{"compound": "gaseous GeH3(iBu)", "method": "PBE0-D3(BJ)", "dipole moment [D]": 0.88, "HOMO energy [eV]": -8.20, "calculated HOMO-LUMO gap [eV]": 8.00, "zero-point energy [kJ/mol]": 380.7, "standard entropy at 298 K [J/(mol K)]": 371, "harmonic wavenumber of the strongest infrared band [cm-1]": 2134}
{"compound": "amorphous SiO2 with 4.1 Si-CH3 per nm²", "system": "recoil ejection of O from the surface, kick along the outward normal to the O atom, which has 2 O-Si bonds to the surface and lies 1.86 Å below the highest atom, 1.45 nm² cell at 0 K, one trajectory after a recoil of 10.5 eV", "method": "r²SCAN molecular dynamics", "remark": "a learned potential made the glass", "rise of the O (at 86.98 fs) [Å]": 3.52, "rise of the O (at 107.98 fs) [Å]": 4.03, "rise of the O (at 127.48 fs) [Å]": 4.50}
{"compound": "gaseous SiCl3CH3", "system": "10 Pa in 100 Pa of N2", "method": "unimolecular rate theory on ωB97M-V//PBE0-D3(BJ)", "remark": "this method missed its lab check on main-group rates", "log10 of the total one-step unimolecular decomposition rate in s⁻¹ (100 °C)": -34.6, "log10 of the total one-step unimolecular decomposition rate in s⁻¹ (200 °C)": -24.4, "log10 of the total one-step unimolecular decomposition rate in s⁻¹ (300 °C)": -17.5, "log10 of the total one-step unimolecular decomposition rate in s⁻¹ (400 °C)": -12.4, "temperature at which the total one-step unimolecular decomposition rate reaches 0.01 s⁻¹ [°C]": 780}
{"compound": "pristine MgO(100)", "system": "surface O atom (bonded to 4 Mg, and to Mo of the adsorbate; 0.5 Å above the adsorbate-free surface's top heavy atom) beside intact adsorbed MoO2Cl2, coverage 0.71 per nm²", "method": "HSE06 ΔSCF on r²SCAN+rVV10 geometries", "remark": "its lab check passed, but had no case like this; a bond of the surface opens", "core-level O 1s binding energy (from the vacuum level of the adsorbate-free surface, calibrated to one measured line) [eV]": 535.11, "core-level O 1s binding-energy shift (relative to the substrate's own line) [eV]": 1.41}
{"compound": "a-InGaZnO4 (cooling rate 270 K/ps)", "system": "Zn atom (bonded to 4 O at 1.91 to 2.12 Å), defect-free, quenched sample 1", "method": "HSE06 on r²SCAN geometries", "remark": "such values missed their lab check; a learned potential made the glass", "quadrupole coupling C_Q of ⁶⁷Zn [MHz]": -21.0}
{"compound": "clean Ge(001)-(2×1)", "system": "reaction PH3(g) → PH2* + H* (dissociative adsorption; PH2 goes to the Si atom and H to the Ge atom) at the two atoms of one dimer (bare Ge and bare Si), 2.56 nm² cell", "method": "HSE06-D3(BJ)//r²SCAN+rVV10", "remark": "not checked against measurements", "adsorption energy before reaction (negative if bound) [eV]": -1.33, "reaction energy (from the separated reactants to the product) [eV]": -1.91}
{"compound": "amorphous multicomponent oxide with In, Ga and Zn cations in a mole ratio of 2:3:1", "system": "In atom (neighbours O at 2.06, 2.10, 2.10, 2.12 and 2.27 Å; nearest metal Zn at 2.99 Å; 5.24 Å from the defect) at an O vacancy (charge +1; the missing O was bonded to 2 Ga and 1 Zn; nearest metals Ga at 1.8 Å, Zn at 2.1 Å, Ga at 2.2 Å, Zn at 2.8 Å and Ga at 3.2 Å)", "method": "LAK on r²SCAN geometries", "remark": "a learned potential made the glass; it may ionize in a larger cell; this form is never the stable one in HSE06", "net s spin on the atom (in its PAW sphere) [electrons]": 0.005, "net p spin on the atom (in its PAW sphere) [electrons]": 0.003, "net d spin on the atom (in its PAW sphere) [electrons]": 0.001}
{"compound": "ferroelectric LiTaO3", "space_group": "R3c", "system": "Y on Ta's site", "method": "DD-RSH-CAM", "distance from the Y atom to its nearest neighbour, O (charge -1) [Å]": 2.13, "displacement of the Y atom from the lattice site (charge -1) [Å]": 0.11, "distance from the Y atom to its nearest neighbour, O (charge -2) [Å]": 2.14, "displacement of the Y atom from the lattice site (charge -2) [Å]": 0.01}
{"compound": "Ag", "space_group": "Fm-3m", "system": "freestanding (111) thin film (t = 1.19 nm), 5 atomic layers", "method": "PBEsol on rescaled r²SCAN geometries", "density of states at the Fermi level [states/(eV atom)]": 0.277}
{"compound": "AsB", "space_group": "F-43m", "system": "P solute atom at an As lattice site, coherent TB on (111),, a rotation twin, charge 0, relative to its site in the bulk", "method": "PBEsol on rescaled r²SCAN geometries (VASP)", "remark": "not checked against measurements", "site energy (1.1 Å from the fault's middle towards the cation face, in hexagonal stacking) [eV]": 0.035, "site energy (1.7 Å from the fault's middle towards the anion face, in cubic stacking) [eV]": 0.000, "site energy (3.8 Å from the fault's middle towards the cation face, in cubic stacking) [eV]": -0.001}
{"compound": "substitutional S at the Ru site of the Σ5 (310)[001] symmetric tilt grain boundary in CsCl-type RuAl", "system": "one solute atom per 0.84 nm²", "method": "RPBE", "remark": "not checked against measurements", "Rice-Wang change in the work of separation per solute atom (negative if embrittling) (solute at its most stable site on either fracture surface) [eV]": -1.84}
{"compound": "dissociative electron capture by gaseous GeCl3(NSi2H6) to form the GeCl3⁻ anion and neutral NSi2H6", "method": "r²SCAN-D4//ωB97X-D3(BJ)", "remark": "not checked against measurements", "thermochemical threshold energy at 0 K [eV]": -0.23}
{"compound": "clean (111) facet of Cu", "system": "reaction HexSH → C6H13S* + H* (by S-H scission; HexSH = hexanethiol), 0.88 nm² cell", "method": "r²SCAN+rVV10", "S-H distance at the transition state (a bond that the reaction breaks) [Å]": 1.67, "lower bound on the transition state's imaginary frequency [cm-1]": 914, "zero-point correction to the transition-state energy (relative to the separated reactants) [eV]": -0.17}
{"compound": "zinc-blende CSi", "system": "silicon-site boron, 3C polytype, charge 0, spin 1/2, about C3v symmetry, nucleus: Si with 4 C at 1.89 Å, 4.65 Å from the atom with the most spin, mean of 3 alike", "method": "HSE06 hybrid DFT", "net spin on the atom (in its Voronoi cell) [electrons]": 0.005, "net p spin on the atom (in its PAW sphere) [electrons]": 0.002, "net d spin on the atom (in its PAW sphere) [electrons]": 0.001}
{"compound": "TiN(001)/a-HfO2/TiN(001) stack with 5.2 extra O atoms per nm²", "system": "Hf atom (bonded to 7 O at 2.02 to 2.54 Å; 3.4 Å into the amorphous HfO2 from the electrode's outer plane) in a stack", "method": "r²SCAN ΔSCF", "remark": "atoms' shifts narrowly missed their lab check; one small model of the interface; the stack has a lower, rebuilt form; the shift's zero is unsure by a few tenths of an eV; the frozen core made Hf's shifts 21% too large in test molecules", "core-level Hf 4f binding-energy shift (relative to the mean line 3 to 5.5 Å from the metal in the amorphous HfO2) [eV]": 0.07}
{"compound": "bare TiN(100)", "system": "ordered monolayer of the amine C12H27N (R-NH2 → RNH2*, R = dodecyl)", "method": "BEEF-vdW on rev-vdW-DF2 geometries", "remark": "not checked against measurements; a small difference, which magnifies errors", "reaction energy per added molecule (on going from 3.20 to 3.74 per nm², negative if favourable) [eV]": 0.9, "reaction energy per added molecule (on going from 3.74 to 4.48 per nm², negative if favourable) [eV]": -3.0}